DFT results

DFT (PBEsol) predicts that ordered LiMg₀.₇₅Hg₀.₂₅ (Im3̄m) (remark: doubtful: it includes the strain energy of another functional's geometry) has an energy of mixing from LiHg and LiMg in the Pm-3m structure of -8.120 meV/atom.